{"compound": "polar orthorhombic (Pca21) ZrO2 with Al on 12.5% of the cation sites and compensating vacancies on 3.12% of the O sites", "system": "clamped to the polar phase's (111) plane at 0% biaxial strain, in its own lowest orientation, one quasi-random Zr28Al4O62 cell", "method": "HSE06 on r2SCAN+rVV10 geometries", "remark": "not checked against measurements; the polar phase is strongly distorted; the best-oriented polar phase is strongly distorted", "highest occupied level relative to that of the polar Pca2_1 film, aligned at the anions [eV]": 0.00, "conduction-band offset relative to the polar Pca21 film (anion-aligned) [eV]": 0.00}